Calculated properties

With DFT-HSE06, we obtain for SiBi4Se7 in P-3m1, #164 (biaxially strained by -4.5% in the (0001) plane, cell otherwise fixed) a calculated lowest direct bandgap of 0.582 eV.
With rev-vdW-DF2, we obtain for P8S9 in R-3m a calculated lowest direct bandgap of 0.216 eV.
Calculations on CdBH5 in C2/c (-1.5% biaxial strain in the (001) plane) with DFT-r2SCAN yield a calculated lowest direct bandgap of 2.854 eV.
With DFT-HSE06, we obtain for C16Co2F24S8 in P-1 a calculated lowest direct bandgap of 1.596 eV.
Calculations on HgP2 in P63/mmc, #194 (biaxially strained by +3% in the (0001) plane, cell otherwise fixed) with v2-sregTM yield a calculated lowest direct bandgap of 0.682 eV.
With HSE06+D3, we obtain for C14H12Cl6Si2 in P-1, #2 (biaxially strained by +1.5% in the (001) plane) a calculated lowest direct bandgap of 5.266 eV.
With optB88-vdW, we obtain for C3H6N10O3 in P1 a calculated lowest direct bandgap of 1.526 eV.
With DFT-HSE06, we obtain for Hf4ZrSnN8 in Amm2 (-2.4% uniaxial strain along [010]) a calculated lowest direct bandgap of 1.339 eV.
With DFT-r2SCAN, we obtain for Li2O in Pnma (+1.5% biaxial strain in the (100) plane) a calculated lowest direct bandgap of 6.420 eV.
With HSE06+D3(BJ), we obtain for Zr2SnSSe5 in Cm, #8 (biaxially strained by +1.6% in the (001) plane) a calculated lowest direct bandgap of 0.903 eV.
With CAM-B3LYP, we obtain for HfZrMo4O16 in Pm, #6 (biaxially strained by +1.6% in the (001) plane, cell otherwise fixed) a calculated lowest direct bandgap of 8.140 eV.
With DFT-PBEsol, we obtain for CsRbPtH4 in I-4m2, #119 (uniaxially strained by +2% along [100]) a calculated lowest direct bandgap of 2.657 eV.
Calculations on In5AlAs2P4 in P1, #1 (biaxially strained by +1% in the (010) plane, cell otherwise fixed) with DFT-PBEsol yield a calculated lowest direct bandgap of 0.534 eV.
With TPSSh, we obtain for C6I6 in P21/c, #14 (biaxially strained by -0.75% in the (001) plane) a calculated lowest direct bandgap of 1.964 eV.
With DFT (LDA), we obtain for Zn2SiO4-V (biaxially strained by -1.5% in the (001) plane) a calculated lowest direct bandgap of 2.767 eV. As measured, unstrained Zn2SiO4 (willemite, R-3) has a band gap of 5.4 eV.
With evGW@r²SCAN, we obtain for In3Al2PSb4 in C2, #5 a calculated lowest direct bandgap of 1.297 eV.
With DFT-PBEsol, we obtain for Cd3Zn2Se2Te3 in Imm2, #44 a calculated lowest direct bandgap of 0.546 eV.
Calculations on cubic CsPbBr3 in Pm-3m, #221 with WC yield a calculated lowest direct bandgap of 1.553 eV.
With r²SCAN+D3(BJ), we obtain for C26H16O2 in P21/c, #14 (biaxially strained by +3% in the (010) plane, cell otherwise fixed) a calculated lowest direct bandgap of 2.063 eV.
With DFT-HSE06, we obtain for Sn3Pb5O8 in Cm, #8 a calculated lowest direct bandgap of 2.520 eV.
With DFT-r2SCAN, we obtain for Sr4Sb2O in I4mm a calculated lowest direct bandgap of 1.455 eV.
Calculations on α-cristobalite GeO2 in P41212 (+2.4% shear strain between [100] and [001]) with DD-PBE0 yield a calculated lowest direct bandgap of 7.489 eV. As measured, unstrained GeO2 (rutile, P42/mnm) has a band gap of 4.6 eV.
With HSE06+D3(BJ), we obtain for bismuthinite (Bi2S3) in Pnma, #62 a calculated lowest direct bandgap of 2.059 eV. Experimentally, Bi2S3 (Pnma) has a smallest direct gap of 1.7 eV (electrodeposited film).
Calculations on Cd2TeSO8 in P-4m2, #115 (at p = 1 GPa) with DFT (LDA) (remark: doubtful: the cell may not be fully relaxed) yield a calculated lowest direct bandgap of 2.041 eV.